Simulation summary

| Crystal | Space group | Case | Functional | Remark | Result |
|---|---|---|---|---|---|
| Ge(100)-(2×1):Br with one Br on each dimer atom | - | etch step (*Ge)2(*GeBr)GeBr + Br(g) → Ge-Br-Ge, with the radical bridging the two atoms whose bond has parted (Br• breaking the Ge-Ge dimer bond), 1.28 nm² slab cell | RPBE//r2SCAN+rVV10 | not checked against measurements; its electronic state is in doubt; without the halogen atom's spin-orbit coupling | adsorption energy before reaction (negative if bound) 0.28 eV |
| Mg3CdTe4 | P-43m | interstitial H, an ordered alloy | DD-RSH-CAM | - | d_NN(H–Te) at q = +1 1.68 angstrom; d_NN(H–Mg) at q = -1 2.04 angstrom |
| wurtzite Al₀.₆₇Sc₀.₃₃N(0001) film sandwiched between two Pt(111) electrodes under short-circuit boundary conditions | - | 8 cation planes, zigzag-chain alloy, strained fcc platinum electrodes, atomically sharp interfaces, single domain, Al interlayer substituting the first metal plane of the top electrode, polarization pointing away from the top electrode | LDA on r2SCAN+rVV10 geometries | not checked against measurements; an electrode reconstructed | shift of the top interface's electron barrier from the unmodified interface's 0.23 eV |
| amorphous 2:3:1 indium-gallium-zinc oxide | - | O atom (bonded to 1 In, 1 Ga and 1 Zn; 3.20 Å from the defect) at an O vacancy (charge +2; the missing O was bonded to 2 Ga and 1 Zn; nearest metals Zn at 2.2 Å, In at 2.5 Å, Ga at 2.7 Å, Ga at 3.0 Å and Zn at 3.2 Å) | HSE06 on r2SCAN geometries | such values missed their lab check; a learned potential made the glass | ¹⁷O QCC (C_Q) 6.27 MHz |
| wurtzite gallium(III) nitride | - | O_N–Cd_Ga complex, q = 0 | r²SCAN | - | average net Bader charge of 3 gallium atoms at a distance of 2.5 Å from the defect centre 1.66 e; average net Bader charge of 3 nitrogen atoms at a distance of 2.7 Å from the defect centre -1.58 e; Bader effective charge of an individual N atom at a distance of 3.0 Å from the defect center -1.61 e; average net Bader charge of 2 nitrogen atoms at a distance of 3.3 Å from the defect centre -1.61 e; average net Bader charge of 2 nitrogen atoms at a distance of 3.7 Å from the defect centre -1.62 e; average net Bader charge of 2 nitrogen atoms at a distance of 4.0 Å from the defect centre -1.61 e |
| Ru(0001) (clean) | - | band of the antisymmetric deformation of CH3 bonded to N (the lower in wavenumber of 2 such; 2 modes per cell) at the reacting site after the step Ti(NMe2)4 → Ti(NMe2)3* + NMe2*, 1.0 nm² per periodic cell | r2SCAN+rVV10 | such values missed their lab check in r2SCAN+rVV10; the product may have lower forms | intensity-weighted mean harmonic frequency 1379 cm^-1; ω_harm (D in place of H) 991 cm^-1 |
| vapor-phase reaction of Ni(CH₂CHCH₂)₂ with SiH₃N(CH₃)₂ to form Ni(CH₂CHCH₂)(N(CH₃)₂) and SiH₃CH₂CHCH₂ | - | - | ωB97X-D3(BJ) | - | length of the new silicon–carbon bond in the second reaction product 1.88 angstrom; BO_Mayer(Si–C) of the new bond in product 2 1.03; Si Hirshfeld charge (product 2) 0.31 e |
| V_O near the a-Al₂O₃/a-SiO₂ interface | - | a-Al₂O₃ side of interface 1, d = 5.2 Å | HSE06 | one site in one model; a metastable level; the glass itself may hold the carrier; this method missed its lab check | trap energy E_T − E_V for the 0/-1 transition, with respect to the a-Al₂O₃ valence band 5.33 eV; trap energy E_T − E_V for the -1/-2 transition, with respect to the a-Al₂O₃ valence band 4.76 eV |
| bixbyite indium sesquioxide | - | Vac_O–Si_In complex, charge +3, C1 symmetry, local vibrational mode: the 2nd highest of 4 | r²SCAN | - | proportion of the vibrational mode's kinetic energy carried by an O neighbour 1.66 Å away from the Si of the defect (greater share of 2 such neighbours) 0.33; mode kinetic energy fraction on the defect Si 0.33; fraction of the mode's kinetic energy on an O atom 1.66 Å from the defect's Si (smaller fraction of 2 such atoms) 0.26; modal KE fraction (O neighbour, 1.69 Å from defect Si) 0.04; tilt of the defect Si atom's oscillation direction away from ⟨100⟩ 24 ° |
| grain boundary diffusion of Mg along the Σ5 (310)[001] symmetric tilt grain boundary in fcc Cu | - | - | RPBE | the same calculation in r2SCAN missed its lab check | E(substitutional Mg) − E(most stable Mg state there) 0.00 eV; relative energy of the substitutional Mg–vacancy pair on Cu sites, referenced to the most stable Mg state there 0.42 eV; relative energy of the Mg interstitial or interstitialcy, referenced to the most stable Mg state there 0.22 eV |
| HCOOH* dissociation to CHOH* + O* on I/Mo(110) with 5.3 I atoms/nm² | - | slab cell with a surface area of 1.12 nm² | optB88-vdW//rev-vdW-DF2 | the same calculation in rev-vdW-DF2 missed its lab check on clean surfaces' barriers; any barrier to entering the layer is left out | E_TS relative to the gas-phase reactant -0.67 eV |
| Al₃Ni₂ | P-3m1 | freestanding 0.59-nm-diameter nanowire oriented along the [0001] direction, 10 atoms per unit cell, composition Al₆Ni₄ | RPBE on rescaled r2SCAN geometries | - | Fermi-level density of states D(E_F) after broadening (E_F lying in the energy gap) 0.209 states/(eV atom) |
| amorphous 5:1:6 indium-gallium-zinc oxide | - | Zn atom (bonded to 4 O; 3.31 Å from the defect) at an O vacancy holding two H (charge 0; as two H on metals; the missing O was bonded to 4 Zn; nearest metals Zn at 1.9 Å, Zn at 1.9 Å, Zn at 1.9 Å, Zn at 2.2 Å and Ga at 3.5 Å) | r²SCAN | such values missed their lab check; a learned potential made the glass | ⁶⁷Zn quadrupole coupling C_Q (eQV_zz/h) 20.4 MHz; electric field gradient asymmetry parameter 0.30 |
| tetragonal (P42/nmc) ZrO2 with C on 3.12% of the anion sites and compensating vacancies on 3.12% of the O sites | - | stress-free, Zr32C2O60 cell | r²SCAN | not checked against measurements | shortest cell edge in the pseudocubic setting 5.107 angstrom; b_pc (a_pc ≤ b_pc ≤ c_pc) 5.113 angstrom; longest pseudocubic lattice constant 5.179 angstrom |
| amorphous ternary oxide containing gallium and zinc in a mole ratio of 1 to 2 | - | O atom (bonded to 4 Zn; to 1 Ga and 3 Zn without the defect; 2.96 Å from the defect) at interstitial H (charge -1; as H on metal; nearest metals Ga at 1.5 Å, Ga at 2.6 Å, Zn at 2.9 Å, Zn at 3.0 Å and Ga at 3.1 Å) | LAK on r2SCAN geometries | such values missed their lab check; a learned potential made the glass; usually not the lowest form at this charge; includes a lasting rearrangement of the glass | ¹⁷O QCC (C_Q) 5.93 MHz |
| aqueous cleavage of the Ge-Ge bond of Ge(OH)-Ge at a corner of a ten-atom cage cut from germanium and capped with H, as on a (111) face (a cluster model of germanium) by water | - | associative pathway in pure water, 3 extra explicit H2O | PBE0-D3(BJ)/SMD//B3LYP-D4 | this method missed its lab check | G_rel of the reactant complex (RC) at 25 °C, with the infinitely separated reactants set to zero 6.7 kJ mol⁻¹; free-energy difference at 25 °C (first intermediate, an adduct, minus separated reactants) 124.5 kJ mol⁻¹; Gibbs free energy of the second intermediate (bond cleaved, new group on the central atom) relative to the separated reactants at 25 °C 135.0 kJ mol⁻¹; free energy of the third intermediate, with the bond cleaved and a new group attached to the centre, with respect to the isolated reactants at 25 °C 134.8 kJ mol⁻¹; Gibbs energy ΔG of the post-reactive complex relative to the reactants at infinite separation (25 °C) 36.0 kJ mol⁻¹ |